Simulation summary

- ordered AgIn$_{0.5}$Ga$_{0.5}$Se$_2$ (I$\bar{4}$, No. 82): PET-OMAD-S (machine-learned potential) C$_{11}$ 44.81 GPa, C$_{12}$ 36.45 GPa, C$_{13}$ 9.42 GPa, C$_{33}$ 22.41 GPa, C$_{44}$ -0.33 GPa
- silver rhenium fluoride Ag$_2$ReF$_6$ (P$\bar{3}$m1, No. 164): DFT-PBEsol (remark: doubtful: the cell is unstable against strain in DFT) C$_{11}$ 78.04 GPa, C$_{12}$ 53.04 GPa, C$_{13}$ 43.91 GPa, C$_{33}$ 67.12 GPa, C$_{44}$ -12.27 GPa
- Ni-Cu-Sn compound Ni$_2$CuSn (F$\bar{4}$3m, No. 216): PET-OMat-S (machine-learned potential) C$_{11}$ 138.3 GPa, C$_{12}$ 151.5 GPa, C$_{44}$ 83.30 GPa
- silicon tetrachloride (I$\bar{4}$3m, No. 217): rVV10 C$_{11}$ 5.21 GPa, C$_{12}$ 6.64 GPa, C$_{44}$ 6.78 GPa